Simulation summary

Calculations on platinum as a solute on the (111) face of Cu (No. 225) (unreconstructed, with the B step (close-packed, with a triangular microfacet), on the vicinal (332) surface with terraces 11.7 Å wide, one Pt per 7.6 Å of step, with Pt in place of a top-layer Cu atom at the step's foot) with PBEsol yield a Δz above the unrelaxed step-edge atoms of -2.00 angstrom, a lateral distance from the unrelaxed step edge (positive towards the lower terrace) of 0.81 angstrom and a nearest Pt–Cu separation of 2.51 angstrom.